Simulation summary

elemental silicon-I, chromium–gallium complex (Cr_{i}–Ga_{Si}), charge +1, spin 2, about Cs symmetry, nucleus: Cr with 1 Ga at 2.46 Å and 9 Si at 2.52 to 2.82 Å, part of the defect and with the most spin by r²SCAN on HSE06 geometries (remark: transition-metal guests' couplings missed their lab check; the orbital term is left out, and may be large; in a test radical the isotropic part was over 25% off the all-electron value) → isotropic ⁵³Cr hyperfine coupling constant 6.92 MHz, anisotropic hyperfine constant b of ⁵³Cr (A∥ = a + 2b) -2.29 MHz